* SrGeV₂O₈(100) surface (space group C2/m, monoclinic), film thickness 4.2 Å: PBEsol surface energy 1.64 J/m²
* NbTa₂N₃ (space group P6₃/mmc, hexagonal), lead-on-tantalum substitution, 1 of 16 replaced: HSE06 DOS near E_F (about ±0.4 eV) 0.193 states/eV per atom
* GaPSSe₃ (space group P1, triclinic), tellurium-on-sulfur substitution, 1 of 6 replaced: PBEsol ΔE_sub 0.81 eV
* VNb₃Se₈ (space group Imm2, orthorhombic): r2SCAN+D3(BJ) DOS near E_F (about ±0.4 eV) 0.298 states/eV per atom, spin polarisation of the electronic states near the Fermi level -36.68 %, largest on-site spin moment 1.431 Bohr magnetons